First-principles data

single Mo adatom on 1.5% biaxially tensile-strained Au(111) / transition-state theory on r2SCAN+rVV10 (remark: not checked against measurements; only a scale, as the barrier is under 3 kT) / adatom hop rate per path along the easy diffusion direction at 25 °C: 1.8e+11 s⁻¹ / adatom hop rate per path along the easy diffusion direction at 100 °C: 2.9e+11 s⁻¹ / adatom hop rate per path along the easy diffusion direction at 250 °C: 5e+11 s⁻¹ / adatom hop rate per path along the easy diffusion direction at 400 °C: 6.7e+11 s⁻¹
α-cristobalite SiO2(101) slab bearing 4.9 single silanols (≡Si-OH) per square nanometer of surface, band of the symmetric Si-C stretch of CH3 bonded to Si (mixed with the symmetric Si-O stretch of O bonded to two Si; one mode per cell) at the reacting site before the step O-SiMe3* + SiH2Cl2 → O-SiH2Cl* + SiMe3Cl (earlier: SiMe3(NMe2) binds at O-H and loses NMe2 as HNMe2), 1.6 nm² cell / PBEsol (remark: such values missed their lab check in r2SCAN+rVV10; less sure, as it couples to atoms that were held) / vibrational frequency in the harmonic approximation: 586 1/cm
reaction Ni(EtCp)2* → Ni(cyclo[C(CHCH3)CHCHCHCH])(EtCp)* + H* on Ni(111) / harmonic transition-state theory on rev-vdW-DF2 (remark: this method missed its lab check on barriers; an adsorbate's ring lies on the surface, and has nearly left its metal) / log10 of the reverse rate constant in s⁻¹ at 300 °C, per site at unit coverages: -5.6
magnesium aluminium oxide spinel, Ru interstitial, with the pure elements as reservoirs / HSE06 (remark: a lower state may be missing; the guest may have taken a host atom's site; a hybrid suits this metal reservoir poorly; not checked against measurements) / charge-state +4 formation energy (EF at the VB maximum): -4.47 eV
fluorinated α-Al2O3 (0001) surface with an F coverage of 15.3 nm⁻², ligand transfer F* + TiCl4 → Cl* + TiFCl3, which hands Cl to a top Al atom (originally bonded to 3 O and 3 F; already with 1 Cl in place of as many F), 1.37 nm² cell / r2SCAN+rVV10 (remark: a surface atom is also pulled from its site; the product has a lower form) / bond distance of the new Cl–Al bond in the final state: 2.08 Å
initially bare Ru(10-10), after adsorbing 2.2 N per nm², 0.92 nm² cell / r2SCAN+rVV10 (remark: r2SCAN+rVV10's magnetism here may be an artefact; this method missed its lab check on level shifts) / vacuum level relative to the Fermi level: 5.15 eV / work function change relative to the unmodified surface: 0.29 eV
Al(CH3)F2 adsorbate on Ni2Al3(10-11), Al-terminated / r2SCAN+rVV10//rev-vdW-DF2 (remark: the same calculation in rev-vdW-DF2 missed its lab check) / surface binding energy of the adsorbate, Eb (negative if bound): -2.58 eV / ΔE_form (ref. Al(s), CH4(g), HF(g), H2(g)): -4.60 eV
otherwise clean AlN(11-20), reaction Cl* + H* → HCl(g) (recombinative desorption) at two bonded surface atoms (Al-Cl and N-H), 1.07 nm² cell / RPBE//r2SCAN+rVV10 (remark: not checked against measurements) / ΔE_rxn (to separated products): 2.03 eV
a free-standing (100) film of 6 cation layers cut from rutile (P42/mnm) SnO2, 2×1 cell, with 3 HF taken up on each face per 30 Å² cell / r2SCAN on r2SCAN+rVV10 geometries (remark: not checked against measurements; some molecules are loosely bound and turn easily; sensitive to the arrangement of H) / magnitude of the vacuum potential step across the slab: 0.00 eV
HF(ads) → F(ads) + H(ads) on Rh(111) with 11.9 F atoms per nm² preadsorbed, 1.01 nm² cell / r2SCAN+rVV10//rev-vdW-DF2 (remark: the same calculation in rev-vdW-DF2 missed its lab check on clean surfaces' barriers; the barrier may be too high, as the path starts above the reactants' lowest state; a lower path, on which other bonds change too, may exist; only an estimate, as no saddle converged; the slab's lower magnetic state isn't used; it binds differently on the clean surface) / change in apparent activation energy relative to the clean surface, both measured from the gas phase: 1.38 eV
ScAl [Pm-3m], Re on the Sc site / RPBE on r2SCAN geometries (remark: not checked against measurements) / Re impurity formation energy, referenced to bulk Re and bulk Sc: 1.63 eV
tricarbonyl(1,3-cyclohexadiene)ruthenium adsorbed on Mo(110), with half a layer of O in threefold hollows (2×1), coverage 0.89 per nm², intact / r2SCAN+rVV10 (remark: a bond of the surface opens) / net QTAIM charge of the adsorbate: -1.65 e
cluster of 4 Zn atoms on Si(111) with each top Si atom bonded to one CH3, unreacted with the surface / HSE06+D3(BJ)//r2SCAN+rVV10 (remark: the same calculation in r2SCAN+rVV10 missed its lab check) / energy of the non-flat (heaped or upright) geometry referenced to the flat-lying geometry: -0.32 eV
N-decorated O vacancy near the interface of amorphous HfO2 on amorphous InGa3Zn2O8, 5.8 Å into the amorphous HfO2 from interface 1 / r2SCAN (remark: one site in one model; a lower structure may be missing; includes a wider rearrangement of the stack; not checked against measurements) / detachment energy of nitrogen as a free atom when the Fermi level lies at the valence band edge of amorphous InGa3Zn2O8: 5.98 eV / binding energy of N relative to a free N atom (positive if bound), Fermi level at midgap of amorphous InGa3Zn2O8: 3.42 eV
beta-gallium sesquioxide [C2/m], complex formed by S on the O site and Li on the Ga site, charge +1, spin 1/2, on the Ga site with 4 O at a mean 1.84 Å and the O site with 3 Ga at a mean 1.91 Å, about C1 symmetry, nucleus: O with 1 S at 1.59 Å, 1 Ga at 1.94 Å and 1 Li at 1.94 Å, 1.59 Å from the atom with the most spin / HSE06 (remark: this charge is never the stable one) / smallest-magnitude principal value of the ¹⁷O hyperfine tensor: 10.4 MHz / ¹⁷O principal hyperfine coupling constant (middle by magnitude): 12.4 MHz / ¹⁷O A-tensor eigenvalue of largest magnitude: -66.3 MHz / core contribution to the ¹⁷O Fermi contact term: 20.8 MHz
a single Mo adatom at a close-packed step of Ag(100) / transition-state theory on r2SCAN+rVV10 (remark: this method missed its lab check on barriers; the adatom is metastable, as it's lower once it enters or rearranges the surface) / rate constant k(25 °C) per path for descent of the step by hopping: 5.3 s⁻¹ / rate constant k(100 °C) per path for descent of the step by hopping: 1200 s⁻¹ / rate constant k(250 °C) per path for descent of the step by hopping: 610000 s⁻¹ / rate constant k(400 °C) per path for descent of the step by hopping: 1.9e+07 s⁻¹